scalar-relativistic r²SCAN predicts that the Ta–Hg pair (neutral atoms, isolated) (most stable electronic state found within the spin-unrestricted approach) has a mean-square total spin ⟨S²⟩ at a distance of 1 Å of 8.76, a mean-square total spin ⟨S²⟩ at a distance of 1.1 Å of 8.76, a mean-square total spin ⟨S²⟩ at a distance of 1.2 Å of 8.76, a mean-square total spin ⟨S²⟩ at a distance of 1.3 Å of 8.76, a mean-square total spin ⟨S²⟩ at a distance of 1.4 Å of 8.76 and a mean-square total spin ⟨S²⟩ at a distance of 1.5 Å of 8.76.